Relaxed structures from a DFT study of interstitial C at the threading mixed (a+c) dislocation in AlN (P63mc)

They can include metastable forms and reference structures, such as a clean host or a free molecule. Learned potentials proposed many of the starting structures, and made any amorphous part.

The defect in the dipole's cell (Al336CN336, charge +1, net moment 1 μB), relaxed in r2SCAN:
673
Lattice="18.421 -18.8895 1.8583 18.7425 18.8895 -2.6399 0 0 9.9566" pbc="T T T"
N 13.554 11.77 -1.648
N 22.89 11.659 -1.541
Al 27.48 7.245 -1.42
N 16.711 11.735 -1.432
N 19.83 11.697 -1.405
Al 25.933 9.861 -1.275
N 21.558 14.377 -1.26
N 18.48 14.416 -1.198
N 15.353 14.481 -1.24
Al 26.063 4.586 -1.059
Al 24.43 7.214 -1.088
Al 13.502 9.914 -1.118
Al 15.114 7.189 -0.986
Al 22.872 9.876 -0.998
Al 24.458 12.524 -1.017
Al 23.033 4.523 -0.853
Al 18.26 7.21 -0.876
Al 21.365 7.203 -0.911
Al 16.659 9.91 -0.914
Al 19.787 9.894 -0.877
Al 15.155 12.634 -0.86
N 17.311 17.146 -0.905
N 20.39 17.097 -0.943
Al 27.9 2.035 -0.78
Al 16.836 4.508 -0.797
Al 19.957 4.517 -0.774
Al 18.306 12.595 -0.756
Al 21.406 12.571 -0.806
Al 24.848 1.855 -0.697
Al 34.509 1.001 -0.607
Al 31.421 1.24 -0.637
Al 18.681 1.817 -0.587
Al 21.768 1.821 -0.619
Al 29.591 -0.501 -0.548
Al 16.981 15.328 -0.519
Al 20.078 15.284 -0.541
Al 26.668 -0.806 -0.441
N 31.869 4.687 -0.316
Al 18.911 18.011 -0.235
Al 9.441 0.446 -0.065
Al 33.412 3.717 -0.091
N 30.402 -4.335 0.008
N 7.095 4.408 -0.009
Al 28.68 -3.482 0.088
Al 6.553 0.775 0.065
Al 3.499 0.867 0.08
Al 13.178 -3.684 0.229
N 28.962 4.665 0.31
N 8.834 7.088 0.304
Al 5.43 3.533 0.397
N 10.374 4.26 0.483
N 27.428 7.263 0.46
N 10.402 9.894 0.458
Al 30.357 -6.177 0.585
N 8.715 -4.665 0.63
Al 8.62 3.423 0.608
N 25.89 9.889 0.61
Al 11.765 -6.37 0.702
Al 30.537 3.929 0.711
Al 7.192 6.197 0.703
N 11.965 7.105 0.663
N 7.168 -7.272 0.788
N 26.046 4.567 0.821
N 24.407 7.217 0.799
N 13.515 9.933 0.795
Al 29.007 6.423 0.875
N 15.126 7.187 0.925
N 22.843 9.893 0.894
N 24.404 12.564 0.871
Al 10.252 -9.015 0.968
Al 10.27 -3.872 0.992
N 32.652 -1.595 0.987
N 13.679 4.404 0.967
N 23.04 4.512 1.039
Al 10.36 6.109 1.048
N 18.266 7.21 1.027
N 21.36 7.204 0.984
Al 27.465 9.018 1.033
N 16.658 9.927 0.993
N 19.773 9.908 1.022
N 15.139 12.666 1.045
N 27.945 1.963 1.101
N 16.855 4.492 1.111
N 19.973 4.507 1.126
N 18.275 12.621 1.146
N 21.364 12.599 1.09
Al 8.741 -6.412 1.199
N 5.818 -4.575 1.172
Al 32.285 -3.412 1.182
N 24.871 1.829 1.2
Al 11.933 8.951 1.211
N 29.56 -0.543 1.322
N 34.511 1.031 1.296
N 31.449 1.347 1.256
N 12.502 1.605 1.33
N 15.608 1.759 1.311
N 18.703 1.799 1.315
N 21.791 1.804 1.281
Al 25.975 6.355 1.297
N 26.659 -0.831 1.45
Al 27.614 3.756 1.374
Al 13.557 6.246 1.427
Al 24.403 8.991 1.368
Al 13.511 11.763 1.395
N 20.006 15.32 1.358
N 16.885 15.353 1.382
N 7.792 -1.97 1.504
N 20.522 -0.907 1.513
N 23.6 -0.896 1.485
Al 12.161 3.43 1.544
Al 22.924 6.31 1.538
Al 15.078 9.011 1.481
Al 22.905 11.655 1.549
N 4.725 -1.837 1.619
N 11.321 -1.335 1.633
N 14.354 -0.998 1.63
N 17.439 -0.92 1.559
Al 24.609 3.64 1.623
Al 16.716 6.308 1.605
Al 19.837 6.311 1.636
Al 18.22 9.011 1.6
Al 21.329 8.992 1.56
Al 16.686 11.725 1.643
N 22.324 -14.389 1.718
N 19.209 -14.335 1.735
Al 7.38 -3.75 1.731
N 19.241 -3.614 1.738
N 22.335 -3.616 1.703
N 25.451 -3.591 1.725
Al 34.277 -0.794 1.664
Al 15.323 3.576 1.718
Al 21.547 3.613 1.741
Al 19.824 11.687 1.674
N 18.848 18.05 1.662
Al 31.313 -0.52 1.786
N 9.413 0.479 1.797
Al 26.473 1.01 1.841
Al 18.451 3.611 1.771
N 33.386 3.785 1.777
Al 21.538 14.356 1.823
Al 15.226 14.457 1.779
N 16.153 -14.265 1.89
N 20.933 -11.686 1.871
N 24.079 -11.741 1.929
N 22.549 -9.021 1.924
N 20.939 -6.317 1.86
N 24.063 -6.323 1.889
N 16.174 -3.636 1.855
Al 23.371 0.924 1.913
Al 29.599 1.417 1.899
Al 18.436 14.39 1.871
Al 18.848 -17.974 1.974
N 17.835 -11.642 1.97
N 19.431 -8.991 1.951
N 25.691 -9.037 2.044
N 17.843 -6.309 1.951
Al 4.394 -3.645 1.995
N 28.629 -3.483 2.025
N 6.56 0.815 1.955
Al 14.129 0.829 2.008
N 3.513 0.894 1.978
Al 17.198 0.895 1.984
Al 20.281 0.907 1.959
Al 33.05 2.002 2.044
N 16.342 -8.978 2.123
N 27.205 -6.286 2.051
N 13.151 -3.76 2.095
Al 25.18 -1.758 2.14
Al 28.269 -1.595 2.132
Al 20.361 17.073 2.131
Al 20.733 -15.295 2.225
N 14.767 -11.604 2.239
N 14.778 -6.341 2.177
Al 19.015 -1.803 2.194
Al 22.093 -1.798 2.155
Al 11.173 0.517 2.18
Al 17.279 17.123 2.163
Al 17.666 -15.249 2.308
Al 15.947 -1.827 2.275
Al 9.488 -1.497 2.339
Al 6.344 -1.021 2.289
N 5.452 3.569 2.304
Al 22.472 -12.62 2.426
N 13.265 -8.97 2.44
Al 17.737 -4.507 2.442
Al 20.805 -4.507 2.357
Al 23.907 -4.498 2.357
Al 27.024 -4.449 2.443
Al 12.901 -1.971 2.392
Al 3.244 -0.925 2.357
Al 19.374 -12.578 2.453
Al 20.981 -9.903 2.505
Al 24.099 -9.938 2.548
Al 19.403 -7.199 2.513
Al 22.5 -7.215 2.477
N 30.381 -6.151 2.509
N 8.638 3.432 2.5
N 30.41 3.709 2.474
Al 16.318 -12.529 2.64
Al 17.9 -9.876 2.613
Al 25.631 -7.213 2.575
N 11.712 -6.34 2.581
Al 14.717 -4.552 2.646
N 7.219 6.215 2.612
N 11.722 -11.591 2.657
Al 27.236 -9.968 2.747
Al 16.343 -7.201 2.684
Al 8.194 1.587 2.658
Al 5.112 1.739 2.669
Al 2.032 1.802 2.678
N 10.201 -8.991 2.849
N 10.14 -3.657 2.764
Al 31.96 4.608 2.797
N 28.955 6.372 2.753
N 8.84 8.909 2.805
Al 14.839 -9.849 2.872
Al 28.774 -7.159 2.854
N 27.42 8.989 2.916
Al 13.295 -12.47 3.028
Al 13.294 -7.205 3.003
N 10.415 6.113 2.97
N 8.684 -6.359 3.078
Al 11.701 -4.552 3.097
Al 30.351 -4.325 3.064
N 32.086 -3.472 3.072
Al 7.097 4.366 3.054
N 11.966 8.945 3.129
N 27.52 3.684 3.238
N 25.925 6.322 3.183
Al 11.786 -9.846 3.257
N 13.585 6.235 3.337
N 24.366 8.974 3.257
N 13.52 11.782 3.308
Al 10.259 -7.243 3.444
N 12.141 3.443 3.436
Al 29.085 4.631 3.426
N 22.884 6.287 3.432
Al 8.8 7.067 3.366
N 15.093 9.015 3.39
N 22.886 11.661 3.438
N 24.547 3.602 3.515
N 16.711 6.298 3.509
N 19.812 6.297 3.536
N 18.213 9.018 3.503
N 21.307 8.987 3.456
Al 10.356 9.864 3.526
N 7.276 -3.664 3.597
N 34.214 -0.769 3.554
N 15.301 3.557 3.624
N 21.5 3.582 3.64
Al 10.414 4.281 3.567
Al 27.481 7.246 3.558
N 19.82 11.703 3.574
N 16.683 11.762 3.553
Al 8.832 -4.623 3.748
N 31.28 -0.542 3.661
N 26.418 0.977 3.744
N 18.418 3.587 3.675
Al 11.945 7.105 3.723
Al 25.932 9.862 3.704
N 21.551 14.379 3.716
N 15.226 14.553 3.712
N 23.322 0.886 3.815
N 29.538 1.34 3.785
Al 13.496 9.917 3.848
N 18.457 14.423 3.773
N 18.858 -17.95 3.874
Al 7.214 -7.252 3.887
N 4.316 -3.598 3.886
N 14.101 0.795 3.903
N 17.162 0.862 3.883
N 20.238 0.873 3.86
N 33.029 2.051 3.923
Al 26.061 4.592 3.917
Al 24.428 7.217 3.89
N 25.139 -1.792 4.047
N 28.199 -1.603 4.012
Al 13.655 4.443 4.029
Al 15.112 7.193 3.989
Al 22.87 9.877 3.98
Al 24.456 12.524 3.961
N 20.386 17.099 4.032
N 20.747 -15.27 4.127
N 18.972 -1.837 4.093
N 22.052 -1.831 4.057
Al 32.622 -1.646 4.059
N 11.152 0.549 4.055
Al 23.03 4.527 4.125
Al 18.257 7.215 4.1
Al 21.363 7.206 4.067
Al 16.648 9.923 4.061
Al 19.783 9.897 4.1
Al 15.115 12.677 4.106
N 17.303 17.165 4.067
N 17.668 -15.224 4.202
N 15.905 -1.865 4.171
N 9.428 -1.388 4.242
N 6.281 -0.965 4.192
Al 27.89 2.05 4.186
Al 16.835 4.51 4.181
Al 19.955 4.52 4.204
Al 18.295 12.603 4.221
Al 21.402 12.572 4.172
N 19.371 -12.56 4.349
N 22.484 -12.597 4.329
Al 5.829 -4.596 4.27
N 17.692 -4.536 4.336
N 20.767 -4.531 4.257
N 23.862 -4.523 4.267
N 26.923 -4.484 4.334
N 12.88 -2.026 4.271
N 3.181 -0.879 4.256
Al 31.407 1.253 4.317
Al 24.834 1.869 4.28
N 20.976 -9.896 4.405
N 19.377 -7.209 4.409
N 22.491 -7.224 4.38
Al 34.492 0.991 4.363
Al 12.502 1.67 4.401
Al 15.59 1.788 4.386
Al 18.678 1.818 4.391
Al 21.761 1.824 4.36
Al 20.073 15.287 4.433
Al 16.972 15.35 4.442
N 16.299 -12.51 4.526
N 17.877 -9.871 4.505
N 24.111 -9.932 4.455
N 25.641 -7.224 4.489
N 14.654 -4.588 4.53
Al 26.6 -0.748 4.542
Al 29.556 -0.454 4.451
N 8.141 1.653 4.549
Al 17.379 -17.033 4.597
N 16.3 -7.216 4.573
Al 7.738 -2.045 4.604
Al 17.419 -0.896 4.637
Al 20.494 -0.887 4.592
Al 23.563 -0.868 4.563
N 1.983 1.844 4.577
N 5.068 1.788 4.568
Al 28.308 -3.359 4.718
Al 4.692 -1.868 4.697
Al 11.291 -1.215 4.729
Al 14.339 -0.956 4.707
N 31.872 4.683 4.662
Al 18.914 18.017 4.743
Al 19.246 -14.369 4.818
Al 22.345 -14.419 4.793
N 14.799 -9.859 4.758
N 28.785 -7.202 4.77
Al 19.219 -3.596 4.819
Al 22.29 -3.596 4.783
Al 25.355 -3.556 4.817
N 13.248 -12.5 4.906
Al 20.946 -11.699 4.95
N 13.237 -7.233 4.887
Al 20.926 -6.306 4.937
Al 16.169 -3.609 4.941
Al 9.44 0.447 4.914
Al 33.412 3.711 4.888
Al 16.212 -14.306 4.981
Al 24.072 -11.755 4.999
Al 19.439 -8.99 5.033
Al 22.54 -9.021 4.999
Al 17.846 -6.296 5.035
Al 24.033 -6.31 4.959
N 11.616 -4.632 4.965
N 29.948 -4.431 4.954
Al 6.551 0.775 5.044
N 7.095 4.41 4.97
Al 17.87 -11.656 5.057
N 11.739 -9.873 5.137
Al 25.667 -9.042 5.113
Al 27.16 -6.261 5.119
Al 3.494 0.867 5.058
Al 16.369 -8.977 5.213
Al 13.177 -3.684 5.207
Al 14.822 -11.626 5.334
N 10.201 -7.276 5.323
Al 14.798 -6.321 5.271
N 28.975 4.66 5.288
N 8.836 7.092 5.284
Al 5.429 3.534 5.375
N 27.432 7.26 5.438
N 10.409 9.903 5.444
Al 13.31 -8.981 5.535
Al 30.289 -6.265 5.549
N 10.374 4.261 5.462
N 8.713 -4.665 5.608
Al 8.619 3.424 5.587
N 11.966 7.102 5.641
N 25.892 9.887 5.588
Al 11.764 -6.371 5.68
Al 30.547 3.906 5.688
Al 7.193 6.199 5.682
Al 11.785 -11.617 5.755
N 7.166 -7.271 5.767
N 26.046 4.571 5.797
N 24.408 7.218 5.777
N 13.536 9.91 5.767
N 24.407 12.563 5.848
Al 10.253 -9.016 5.947
N 13.68 4.402 5.946
Al 29.012 6.418 5.85
N 15.13 7.179 5.902
N 22.845 9.892 5.872
Al 10.269 -3.873 5.97
N 32.664 -1.501 5.971
N 23.041 4.512 6.017
Al 10.361 6.109 6.027
N 18.268 7.207 6.004
N 21.361 7.203 5.962
Al 27.467 9.016 6.011
N 16.664 9.92 5.968
N 19.776 9.905 5.999
N 15.164 12.679 6.022
N 5.815 -4.574 6.15
N 27.942 1.979 6.07
N 16.857 4.489 6.089
N 19.973 4.506 6.104
N 18.289 12.621 6.124
N 21.37 12.598 6.068
Al 8.74 -6.413 6.177
C 30.032 -3.717 6.238
N 31.444 1.415 6.212
N 24.869 1.835 6.18
Al 11.941 8.947 6.189
N 29.558 -0.452 6.314
N 34.512 1.06 6.27
N 12.502 1.605 6.308
N 15.608 1.758 6.289
N 18.704 1.798 6.293
N 21.791 1.803 6.26
Al 27.615 3.765 6.348
Al 25.976 6.357 6.276
Al 24.405 8.991 6.346
N 20.038 15.322 6.332
N 16.981 15.365 6.345
Al 32.339 -3.241 6.39
N 26.649 -0.802 6.433
Al 13.559 6.243 6.405
Al 13.561 11.709 6.395
N 17.329 -16.994 6.493
N 7.792 -1.97 6.482
N 17.44 -0.921 6.537
N 20.524 -0.908 6.493
N 23.602 -0.896 6.463
Al 12.162 3.43 6.523
Al 22.925 6.31 6.517
Al 15.089 8.995 6.462
Al 21.332 8.99 6.538
Al 22.91 11.653 6.527
N 28.622 -3.328 6.596
N 4.723 -1.836 6.597
N 11.321 -1.335 6.611
N 14.354 -0.999 6.609
Al 24.61 3.644 6.604
Al 16.719 6.304 6.584
Al 19.839 6.31 6.614
Al 18.225 9.006 6.577
Al 16.707 11.712 6.615
N 18.871 18.056 6.641
N 22.323 -14.388 6.697
N 19.207 -14.337 6.713
Al 7.379 -3.75 6.709
N 19.245 -3.615 6.719
N 22.348 -3.615 6.688
N 25.494 -3.578 6.731
Al 34.298 -0.751 6.654
Al 15.324 3.575 6.696
Al 21.547 3.613 6.72
Al 19.834 11.682 6.652
N 20.933 -11.685 6.85
N 20.944 -6.316 6.838
N 16.175 -3.636 6.834
Al 31.311 -0.45 6.759
N 9.413 0.48 6.775
Al 26.477 1.032 6.83
Al 18.452 3.61 6.75
N 33.384 3.799 6.761
Al 15.413 14.444 6.819
Al 21.556 14.355 6.801
N 16.151 -14.268 6.867
N 24.082 -11.736 6.909
N 17.835 -11.643 6.948
N 19.432 -8.991 6.929
N 22.553 -9.017 6.903
N 17.845 -6.309 6.929
N 24.076 -6.315 6.865
N 6.56 0.816 6.933
Al 20.282 0.907 6.939
Al 23.372 0.925 6.892
Al 29.605 1.48 6.899
Al 18.491 14.388 6.854
Al 18.84 -17.977 6.951
N 25.702 -9.024 7.025
N 27.25 -6.242 7.035
Al 4.392 -3.644 6.972
Al 14.129 0.829 6.986
N 3.512 0.896 6.956
Al 17.198 0.894 6.962
Al 33.051 2.022 7.029
N 16.343 -8.979 7.102
N 13.152 -3.76 7.074
Al 22.099 -1.796 7.138
Al 25.189 -1.742 7.131
Al 28.286 -1.527 7.082
Al 17.316 17.127 7.148
Al 20.378 17.073 7.111
Al 20.731 -15.296 7.203
N 14.767 -11.605 7.218
N 14.779 -6.342 7.155
Al 19.017 -1.803 7.173
Al 11.173 0.516 7.158
Al 17.663 -15.253 7.284
Al 20.814 -4.506 7.337
Al 23.936 -4.494 7.346
Al 15.948 -1.827 7.254
Al 9.489 -1.498 7.317
Al 6.343 -1.02 7.267
Al 3.244 -0.924 7.334
N 5.452 3.57 7.282
Al 19.374 -12.578 7.431
Al 22.473 -12.617 7.405
N 13.266 -8.97 7.418
Al 17.74 -4.507 7.421
Al 27.13 -4.402 7.439
Al 12.901 -1.971 7.37
Al 20.984 -9.901 7.483
Al 24.106 -9.93 7.526
Al 19.406 -7.198 7.491
Al 22.51 -7.209 7.454
Al 25.656 -7.191 7.549
N 30.461 -6.219 7.487
N 8.638 3.433 7.479
N 30.399 3.702 7.458
Al 16.318 -12.531 7.617
N 11.725 -11.591 7.634
Al 17.901 -9.876 7.591
N 11.713 -6.341 7.559
Al 14.718 -4.552 7.624
Al 8.194 1.588 7.636
Al 5.112 1.741 7.647
N 7.222 6.22 7.591
Al 27.243 -9.961 7.73
Al 16.345 -7.202 7.662
N 10.142 -3.657 7.742
Al 2.034 1.804 7.657
N 28.953 6.37 7.731
N 10.203 -8.992 7.827
Al 31.95 4.611 7.778
N 8.852 8.923 7.786
Al 14.839 -9.85 7.85
Al 28.817 -7.15 7.862
N 10.417 6.115 7.949
N 27.42 8.988 7.894
Al 13.295 -12.474 8.006
Al 13.295 -7.205 7.981
Al 7.098 4.368 8.032
N 8.685 -6.359 8.055
Al 11.702 -4.552 8.074
N 11.976 8.946 8.104
Al 11.787 -9.847 8.234
Al 30.811 -4.448 8.156
N 32.393 -3.383 8.216
N 27.52 3.671 8.218
N 25.926 6.317 8.162
N 24.367 8.972 8.235
N 13.586 6.234 8.315
Al 8.804 7.073 8.344
Al 10.261 -7.244 8.422
N 12.142 3.443 8.414
Al 29.077 4.632 8.406
N 22.886 6.283 8.411
N 15.099 9.008 8.373
N 21.311 8.984 8.434
N 34.265 -0.742 8.542
N 24.551 3.594 8.495
Al 10.415 4.283 8.545
N 16.713 6.295 8.489
N 19.815 6.294 8.514
N 18.22 9.009 8.481
Al 10.377 9.882 8.504
N 7.281 -3.664 8.574
N 31.324 -0.535 8.626
N 15.302 3.556 8.603
N 21.503 3.58 8.619
Al 8.835 -4.624 8.726
N 26.442 0.952 8.733
N 18.419 3.585 8.654
Al 11.947 7.107 8.701
N 20.243 0.872 8.839
N 23.331 0.881 8.793
N 29.554 1.33 8.786
N 18.857 -17.945 8.852
Al 7.217 -7.254 8.865
N 4.328 -3.598 8.863
N 14.102 0.795 8.881
N 17.164 0.861 8.861
N 33.034 2.055 8.912
N 22.068 -1.832 9.038
N 25.169 -1.796 9.029
N 28.281 -1.719 8.986
Al 32.688 -1.62 9.048
N 11.154 0.548 9.033
Al 13.656 4.442 9.007
N 20.748 -15.268 9.105
N 15.908 -1.866 9.15
N 18.979 -1.837 9.072
N 17.668 -15.216 9.179
Al 5.836 -4.597 9.248
N 20.788 -4.529 9.236
N 23.926 -4.518 9.247
N 12.882 -2.026 9.249
N 9.431 -1.388 9.22
N 6.285 -0.965 9.17
N 3.191 -0.878 9.234
N 19.372 -12.557 9.327
N 22.486 -12.594 9.307
N 17.699 -4.535 9.314
N 20.979 -9.892 9.383
N 24.118 -9.925 9.433
N 19.383 -7.207 9.387
N 22.503 -7.217 9.358
N 27.157 -4.434 9.369
Al 12.503 1.669 9.379
Al 15.591 1.787 9.364
N 16.3 -12.505 9.504
N 17.879 -9.868 9.483
N 25.666 -7.205 9.46
N 14.657 -4.588 9.508
Al 23.586 -0.873 9.543
N 8.143 1.653 9.527
N 5.071 1.788 9.546
Al 17.383 -17.022 9.577
N 16.302 -7.215 9.551
Al 7.742 -2.046 9.582
Al 17.423 -0.897 9.615
Al 20.503 -0.889 9.57
N 1.989 1.846 9.555
N 14.798 -9.859 9.736
Al 4.7 -1.869 9.675
Al 11.293 -1.216 9.707
Al 14.341 -0.957 9.685
Al 19.247 -14.366 9.796
Al 22.345 -14.417 9.771
N 28.838 -7.16 9.768
Al 19.23 -3.597 9.796
Al 22.323 -3.597 9.757
Al 25.456 -3.557 9.78
N 13.243 -12.499 9.884
Al 20.947 -11.697 9.928
N 13.237 -7.233 9.865
Al 20.933 -6.304 9.916
Al 24.05 -6.306 9.939
N 11.617 -4.632 9.943
Al 16.173 -3.61 9.919
Al 16.213 -14.298 9.962
Al 24.074 -11.751 9.976
Al 17.871 -11.654 10.035
Al 19.441 -8.987 10.011
Al 22.544 -9.017 9.976
Al 17.849 -6.295 10.013
N 11.738 -9.872 10.116
Al 25.675 -9.033 10.09
Al 27.196 -6.263 10.102
Al 16.369 -8.976 10.191
Al 14.799 -6.32 10.25
Al 14.82 -11.626 10.311
N 10.202 -7.276 10.301
Al 13.309 -8.98 10.513
Al 11.782 -11.617 10.734
N 17.339 -16.986 11.474
